DFT results

crystal & space group & system & measured & functional & remark & result \\
\hline
lanthanum titanium oxide (La$_3$TiO$_6$) & P-62m & - & - & PET-OMat-S (machine-learned potential) & - & volume 20.4 Å³ per atom \\
thortveitite-type cadmium pyrovanadate & - & F-for-O substitution (F$_{\mathrm{O}}$) (site 1 of 3), 1 out of 21 & - & DFT (PBE) & - & net spin moment of the cell 1 μB; largest spin moment on one atom 0.261 μB \\
ordered AlAs$_{0.75}$P$_{0.25}$ & P-43m & neutral H in an interstitial position (H$_{\mathrm{i}}$), 32-atom simulation cell, with respect to the elemental phases & - & MACE-MPA-0 (machine-learned potential) & - & formation energy 1.07 eV \\
intermetallic AgCuAl$_3$ & P3m1 & - & - & DFT (PBEsol) & - & elastic constant C33 177.8 GPa; elastic constant C44 29.05 GPa; Poisson's ratio (Hill average) 0.373; longitudinal speed of sound in a polycrystal 5.133 km/s; transverse speed of sound in a polycrystal 2.311 km/s; elastic Debye temperature 308.0 K \\
Sb$_2$Se$_2$Te & R3m & 2D sheet, 3-layer stack & - & PBE+D2 & doubtful: the gap is so narrow that the bands may be crossed or inverted & computed band gap 0.09 eV \\
SnGeTeSe & Cm & - & - & PW91 & doubtful: the gap is so narrow that the bands may be inverted & hole mass (harmonic mean over directions) 0.404 m_e \\
CrTaO4 & Cmmm & (100) surface, 9.8 Å film & - & PET-OMat-S (machine-learned potential) & - & surface energy 2.00 J/m² \\
Pt$_2$SSe$_2$Te & P3m1 & - & - & PBE+D3(BJ) & - & volume 20.1 Å³ per atom \\
intermetallic NbCo$_2$Al & P4/mmm & (110) face, d$_{slab}$ = 4.0 Å & - & r2SCAN meta-GGA & - & density of states within about 0.2 eV of the Fermi level 0.972 states/eV per atom \\
CNb$_2$P & P6$_3$/mmc & O-for-C substitution (O$_{\mathrm{C}}$), 1 out of 8 & - & LAK & - & density of states within about 0.4 eV of the Fermi level 0.381 states/eV per atom \\
Cd$_2$S$_3$TeZn$_2$ & P3m1 & - & - & PET-OMAD-S+D3(BJ) (machine-learned potential) & - & elastic constant C44 15.99 GPa; Poisson's ratio (Hill average) 0.366; longitudinal speed of sound in a polycrystal 4.073 km/s; transverse speed of sound in a polycrystal 1.872 km/s; elastic Debye temperature 220.5 K \\
GeIn$_2$Te$_4$ & R3m & - & - & r²SCAN+rVV10 & - & computed band gap 0.00 eV \\
ilmenite-type zinc metagermanate & R-3 & - & - & DFT (PBE) & - & computed band gap 2.09 eV \\
ZnCd3S3Se & Amm2 & - & - & PBE+D3 & - & mean electron effective mass 0.11 electron masses \\
Bi$_2$Se$_2$Te & C2/m & - & Bi2Se2Te (tetradymite structure, R-3m): density = 7.94 g/cm³ (from X-ray cell) & PBE+D3(BJ) & - & lattice constant a 19.67 Å; lattice constant b 4.216 Å; lattice constant c 7.285 Å; density 7.811 g/cm³; mean distance to the nearest neighbour 2.938 Å; β of the conventional cell 97.99 ° \\
CsRbF2 & P4/mmm & - & - & r2SCAN meta-GGA & - & energy of mixing from RbF and CsF in the Fm-3m structure 17.86 meV/atom \\
CaInAlO4 & R3m & (11-20) surface, 5.1 Å film & - & DFT (PBE) & - & computed smallest direct gap 1.785 eV \\
L12 AgAu$_3$ & - & (111) face, d$_{slab}$ = 7.0 Å & - & r2SCAN meta-GGA & - & surface energy 0.92 J/m² \\
intermetallic NbRh & P4/mmm & (110) face, d$_{slab}$ = 8.0 Å & - & PET-OMat-S (machine-learned potential) & - & surface energy 2.28 J/m² \\
Ge$_4$SSe$_4$Te$_3$ & - & 2D sheet & - & DFT (PBEsol) & - & density of states within about 0.4 eV of the Fermi level 0.409 states/eV per atom \\
cerussite (PbCO3) & Pnma & (010) surface, 7.9 Å film & - & MACE-MPA-0 (machine-learned potential) & - & surface energy 0.34 J/m² \\
magnesium bismuth oxide (MgBi$_2$O$_6$) & P4$_2$/mnm & - & - & MACE-MPA-0+D3(BJ) (machine-learned potential) & - & volume 13.1 Å³ per atom \\
Al$_2$Se$_3$ (dialuminum triselenide) & Cc & (010) face, d$_{slab}$ = 6.7 Å & - & r2SCAN meta-GGA & - & surface energy 0.12 J/m² \\
Sn2GeSeTe2 & P3m1 & - & - & PET-OMAD-S (machine-learned potential) & - & shear modulus (Hill average) 20.95 GPa; Young's modulus (Hill average) 53.08 GPa; elastic constant C11 71.50 GPa; elastic constant C12 19.81 GPa; elastic constant C13 28.12 GPa; elastic constant C33 48.92 GPa \\